At the r2SCAN meta-GGA level, Ba substituting for Y in YNbNi2Sn2 (R3m) (1 in 4) shows a calculated width of the largest electronic gap close to E_F of 0.268 eV and a calculated energy separation between the highest filled and lowest empty states of 0.000 eV.

At the OFR2 level, Pd2TeSe2S (P21) shows an electronic density of states near the Fermi level (within about 0.4 eV) of 0.365 states/eV per atom.